Simulation summary

Compound & System & Method & Remark & Core-level Al 2p binding energy (from the Fermi level, calibrated to one measured line) [eV] \\
\hline
amorphous Al2O3 between W(110) electrodes with 6.2 more O per nm² & Al atom (bonded to 6 O at 1.76 to 2.17 Å; bonded to the added O; 3.6 Å into the amorphous Al2O3 from the electrode's outer plane) at interstitial O (1.4 Å outside the electrode's outer plane) in a stack & PBEsol ΔSCF on r2SCAN geometries & atoms' shifts narrowly missed their lab check; one small model of the interface; the stack has a lower, rebuilt form; the oxide's binding energies are probably too high & 75.20 \\